DFT (PBEsol) predicts that Au4Li3 [No. 71] has an enthalpy of formation of -0.5 eV per atom. SevenNet-0 (machine-learned potential) gives W2CrRuN4 [No. 156] a frequency of the lowest Γ-point optical mode (negative values denote imaginary frequencies) of -70.46 1/cm. DFT (r2SCAN) gives Ta2Mn3Al [No. 123] a ρ_calc of 10.41 g/cm^3, an average nearest-neighbor distance of 2.647 Å, a lattice constant a of 3.058 Å, a c of 9.446 Å and an average distance from the Ta site to its 8 nearest neighbors of 2.686 Å. DFT (r2SCAN) predicts that CaIn2PbCl6 [No. 146] has a volume per atom of 32 Å³/atom. DFT (LDA) predicts that osmium hexafluoride (OsF6) [No. 162] has a density of states within about 0.2 eV of the Fermi energy of 0.754 states/eV per atom, a near-EF spin polarization of 99.72 % and a largest on-site spin moment of 1.255 Bohr magnetons. SevenNet-0 (machine-learned potential) predicts that Cd3HgZn4Se8 [R3m] (at 1.5 GPa) has a volume per atom of 26 Å³/atom. DFT (r2SCAN) gives HgMg4S5 [I-4] a median energy of optical excitations of 7.039 eV. hybrid DFT (HSE06) predicts that ordered LaCoSi0.5Ge0.5P [No. 11] (spins ferromagnetic) has a calculated E_gap of 0.0 eV. DFT (PBEsol) gives RuCo2IrRh2Al6 [No. 25] (Pmm2 order with 50% unlike pairs) a density of states within about 0.4 eV of the Fermi energy of 0.267 states/eV per atom and an energy relative to the Pmm2 ordering with 33% unlike pairs of -0.495 meV/atom. PET-MAD-S 1.6 (machine-learned potential) gives Ta2P [No. 140] an elastic stiffness constant C44 of 97.14 GPa, a ν_VRH of 0.278, an aggregate compressional wave velocity VP of 4.816 km s⁻¹, a transverse sound velocity vt of the polycrystalline aggregate of 2.669 km s⁻¹ and a ΘD (elastic) of 356.8 K. DD-r2SCANH predicts that Ni2GeO4 [Fd-3m] (at 7.5 GPa) has a total magnetic moment per atom of 0.6 μ_B/atom. optPBE-vdW gives Ta3Co3Cu4 [P3m1] a calculated E_gap of 0.0 eV.